Calculated properties

a free-standing (111) film of 5 cation layers cut from polar orthorhombic (Pca21) ZrO2, polar axis c, at +1.5% biaxial strain, with 1 × (OH⁻ added on the positive face and H⁺ added on the negative face) per 47 Å² cell by r2SCAN on r2SCAN+rVV10 geometries (remark: not checked against measurements; sensitive to the arrangement of H) → vacuum level offset ΔE_vac (positive polar face minus negative polar face) 0.53 eV
bare Ru(0001) slab, Ru atom (in O2Ru; bonded to 2 O, and to 2 Ru of the surface) of reacted RuO4 (split into O2Ru (on Ru) and 2 × O (on Ru)), at a coverage of 0.99/nm² by PBEsol ΔSCF on r2SCAN+rVV10 geometries (remark: its lab check passed, but had no case like this; other products may be lower; less sure for a transition metal in a compound) → Ru 3d5/2 XPS peak position on a Fermi-referenced binding-energy scale calibrated with one measured line 280.93 eV, Ru 3d5/2 BE shift from the substrate signal 0.93 eV
LuPdAl (space group P-62m), (10-10) single crystal, transport along [0001], fully diffuse surface scattering (p = 0) by PBEsol + a Boltzmann size-effect model (remark: not checked against measurements; its bulk resistivity comes from a calculation that missed its lab check; the lattice has imaginary phonons at 295 K in one or more functionals) → square-wire resistivity at 295 K and 5 nm linewidth 22.3 micro-ohm cm, square-wire resistivity at 295 K and 10 nm linewidth 19.5 micro-ohm cm, square-wire resistivity at 295 K and 20 nm linewidth 18.1 micro-ohm cm
SF6 adsorbed on β-Si3N4(0001) with 6.0 OH and 6.0 NH per nm², coverage 0.67 per nm², intact by ωB97M-V//r2SCAN+rVV10 (remark: not checked against measurements; the surface is metastable, as it has a lower form) → adsorption energy, negative when adsorption is favourable -0.29 eV
sapphire (alumina), Al-site Au, charge state +2, free-carrier scattering neglected, defect concentration 1 × 10²⁰ cm⁻³, directionally averaged by HSE06 (partly with r2SCAN force constants) + T-matrix and Boltzmann transport (remark: the same calculation in r2SCAN missed its lab check on dopants that give free carriers; the defect's scattering is probably a little low; may not be converged in the phonon mesh) → lattice thermal conductivity (T = 300 K, boundary mean free path Λb = 20 nm) 10.0 W/m·K, lattice thermal conductivity (T = 300 K, boundary mean free path Λb = 100 nm) 14.4 W/m·K, lattice thermal conductivity (T = 300 K, boundary mean free path Λb = 1000 nm) 19.7 W/m·K
atomic Cl adlayer on Si-terminated hexagonal MoSi2(10-11), supercell area of 1.07 nm² by RPBE//rev-vdW-DF2 (remark: not checked against measurements; the surface itself rearranges) → ΔEf per adsorbate at 5.6 nm^-2 vs. Cl2(g), mean -1.59 eV, ΔEf per adsorbate at 7.5 nm^-2 vs. Cl2(g), mean -1.51 eV, ΔEf per adsorbate at 9.4 nm^-2 vs. Cl2(g), mean -1.33 eV
gaseous CMe4, name: neopentane by B2GP-PLYP-D3(BJ)//ωB97X-D3(BJ) → VIE 11.18 eV, ionization energy (adiabatic) 9.93 eV
the gas-phase reaction Ir(Me-amd)(cod) + NH3 → Ir(NH2)(cod) + HMe-amd, Me-amd: N,N'-dimethylacetamidinato, cod: 1,5-cyclooctadiene by ωB97M-V//PBE0-D3(BJ) (remark: not checked against measurements; the saddle lies below the separated products; the reactants first form a complex; the barrier from the reactants' complex may be much higher) → one-step barrier height in enthalpy at 298 K with respect to the free reactants -8.4 kJ mol⁻¹, Gibbs free energy of activation at 298 K and 1 bar (one step, relative to separated reactants) 45 kJ mol⁻¹, Gibbs free energy of activation at 500 K and 1 bar (one step, relative to separated reactants) 80 kJ mol⁻¹, Gibbs free energy of activation at 700 K and 1 bar (one step, relative to separated reactants) 114 kJ mol⁻¹
IrHF5* + H* -> IrF5* + H2* on Ir (111) by RPBE//rev-vdW-DF2 (remark: this method puts whole depositions too far uphill) → reaction energy relative to isolated adsorbed species, without coadsorbate interactions 0.49 eV
gaseous GeCl2⁻, doublet, anion of: germanium dichloride by ωB97X-D3(BJ) → ω_harm (mode 1 of 3, numbered by increasing wavenumber) 127 cm-1, ω_harm (mode 2 of 3, numbered by increasing wavenumber) 288 cm-1, ω_harm (mode 3 of 3, numbered by increasing wavenumber) 321 cm-1
Cl on O's site in amorphous InGaZnO4 (cooled at 270 K/ps), charge +1, as a chloride ion, with Cl bonded to Ga at 2.28 Å, In at 2.50 Å, Zn at 2.52 Å, Zn at 2.58 Å by r2SCAN (remark: a learned potential made the glass) → highest local vibrational mode frequency of the defect (harmonic, frozen host) 348 cm-1, atoms-in-molecules (AIM) charge on that chlorine atom -0.66 e
the gas-phase dissociative electron attachment e⁻ + SiH3(StBu) → SiH3⁻ + StBu by CCSD(T)//ωB97X-D3(BJ) (remark: not checked against measurements) → thermochemical threshold at 0 K 2.22 eV